GaP, lithium at the gallium position, charge -1, spin 1/2, about C3v symmetry, nucleus: Li with 4 P at 2.33 to 2.54 Å, part of the defect, 2.54 Å from the atom with the most spin / PBEsol on HSE06 geometries / isotropic ⁷Li hyperfine coupling a: -1.44 MHz / axial ⁷Li hyperfine coupling b (A∥ = a + 2b): 1.24 MHz / quadrupole coupling eQVzz/h of ⁷Li: -0.11 MHz / net spin on the atom (in its Voronoi cell): 0.039 electrons
β-Ga$_2$O$_3$ in C2/m, monoclinic, nitrogen–lithium complex (N$_{O}$–Li$_{Ga}$), charge +2, spin 1/2, on the Ga site with 4 O at a mean 1.84 Å and the O site with 3 Ga at a mean 1.87 Å, about C1 symmetry, nucleus: Li with 4 O at 1.73 to 2.12 Å, 1 N at 2.15 Å and 1 Ga at 2.42 Å, part of the defect, 2.15 Å from the atom with the most spin / HSE06 / isotropic ⁷Li hyperfine coupling a: -6.24 MHz / axial ⁷Li hyperfine coupling b (A∥ = a + 2b): 2.29 MHz / quadrupole coupling eQVzz/h of ⁷Li: 0.25 MHz / field-gradient asymmetry η: 0.65 / net spin on the atom (in its Voronoi cell): 0.017 electrons / net s spin on the atom (in its PAW sphere): -0.001 electrons